Within r²SCAN, CMg2 (space group Fm-3m) is found to have a rms displacement along one axis at 0 K (Mg) of 0.054 Å and a rms displacement along one axis at 0 K (C) of 0.058 Å.
Within r²SCAN, Ca2ClN (space group R-3m) is found to have a rms displacement along one axis at 0 K (Ca) of 0.048 Å, a rms displacement along one axis at 0 K (N) of 0.060 Å and a rms displacement along one axis at 0 K (Cl) of 0.056 Å.
CuZn2(AsO4)2 (space group P-1) was studied in r²SCAN, where its rms displacement along one axis at 0 K (Cu) equals 0.042 Å, its rms displacement along one axis at 0 K (Zn) equals 0.044 Å, its rms displacement along one axis at 0 K (As) equals 0.035 Å and its rms displacement along one axis at 0 K (O) equals 0.058 Å.
Within r²SCAN, Mg3O6Te (space group R3) is found to have a rms displacement along one axis at 0 K (Mg) of 0.049 Å, a rms displacement along one axis at 0 K (Te) of 0.027 Å and a rms displacement along one axis at 0 K (O) of 0.052 Å.
Within r2SCAN+U, Fe2O7Pt2 (space group Fd-3m) is found to have a rms displacement along one axis at 0 K (Fe) of 0.044 Å, a rms displacement along one axis at 0 K (Pt) of 0.023 Å and a rms displacement along one axis at 0 K (O) of 0.051 Å.
AsNaS2 (space group P2_1/c) was studied in r²SCAN, where its rms displacement along one axis at 0 K (Na) equals 0.076 Å, its rms displacement along one axis at 0 K (As) equals 0.049 Å and its rms displacement along one axis at 0 K (S) equals 0.060 Å.
Within r²SCAN, α-P2Zn3 (space group P4_2/nmc) is found to have a rms displacement along one axis at 0 K (Zn) of 0.054 Å and a rms displacement along one axis at 0 K (P) of 0.051 Å.
AsLi2Ni3O8 (space group R-3) was studied in r2SCAN+U, where its rms displacement along one axis at 0 K (Li) equals 0.079 Å, its rms displacement along one axis at 0 K (Ni) equals 0.035 Å, its rms displacement along one axis at 0 K (As) equals 0.032 Å and its rms displacement along one axis at 0 K (O) equals 0.050 Å.
TaW (space group Imma) was studied in r²SCAN, where its rms displacement along one axis at 0 K (Ta) equals 0.026 Å and its rms displacement along one axis at 0 K (W) equals 0.026 Å.
Within r²SCAN, NiSi2 (space group Fm-3m) is found to have a rms displacement along one axis at 0 K (Ni) of 0.039 Å and a rms displacement along one axis at 0 K (Si) of 0.047 Å.
Within r2SCAN+rVV10, Hg(NH2)Cl (space group Pmma) is found to have a rms displacement along one axis at 0 K (Hg) of 0.042 Å, a rms displacement along one axis at 0 K (N) of 0.064 Å, a rms displacement along one axis at 0 K (H) of 0.135 Å and a rms displacement along one axis at 0 K (Cl) of 0.067 Å.
FeP4Ru (space group P2/m) was studied in r²SCAN, where its rms displacement along one axis at 0 K (Fe) equals 0.034 Å, its rms displacement along one axis at 0 K (Ru) equals 0.029 Å and its rms displacement along one axis at 0 K (P) equals 0.042 Å.
CdMn3Br8 (space group R-3m) was studied in r2SCAN+U+rVV10, where its rms displacement along one axis at 0 K (Cd) equals 0.047 Å, its rms displacement along one axis at 0 K (Mn) equals 0.054 Å and its rms displacement along one axis at 0 K (Br) equals 0.049 Å.
Cu3GeO4 (space group Pmn2_1) was studied in r²SCAN, where its rms displacement along one axis at 0 K (Cu) equals 0.050 Å, its rms displacement along one axis at 0 K (Ge) equals 0.038 Å and its rms displacement along one axis at 0 K (O) equals 0.060 Å.
Within r²SCAN, Ga3Zr5 (space group P6_3/mcm) is found to have a rms displacement along one axis at 0 K (Zr) of 0.039 Å and a rms displacement along one axis at 0 K (Ga) of 0.042 Å.
AlO8Sr4Ta (space group Cmmm) was studied in r²SCAN, where its rms displacement along one axis at 0 K (Sr) equals 0.039 Å, its rms displacement along one axis at 0 K (Al) equals 0.043 Å, its rms displacement along one axis at 0 K (Ta) equals 0.026 Å and its rms displacement along one axis at 0 K (O) equals 0.057 Å.